Simulation summary

formula	symmetry	system	functional	remark	result	measured
tetragonal OSc2Sn2Ti2	I4/mmm	V_{O}^{0} defect, periodic cell with 35 atoms	PBEsol+DMFT	-	largest screened d-shell local moment in the paramagnetic phase 0.401 μB; instantaneous d-shell moment (maximum over sites) 1.693 μB	-
monoclinic As2BiLa4Se	P2/m	As_{Se}^{0} defect, periodic cell with 32 atoms	r2SCAN meta-GGA	-	density of states within about 0.4 eV of the Fermi energy 0.280 states/eV per atom	-
hexagonal magnesium oxide(11-20) surface	P63mc	4.9 Å slab	HISS	doubtful: it includes the strain energy of another functional's geometry	surface formation energy 1.51 J m⁻²	MgO (Fm-3m): mean surface energy = 1 J/m² (298 K, in vacuum)
Sr2CaZn9	C2/m	-	HSE06 hybrid DFT	-	density of states within about 0.4 eV of the Fermi energy 0.394 states/eV per atom	-